crystal	symmetry	system	functional	mean density of states in a window of roughly ±0.4 eV centred on EF [states/eV per atom]
Li2WF6	P-31m	neutral O interstitial, 27-atom cell	r²SCAN	0.574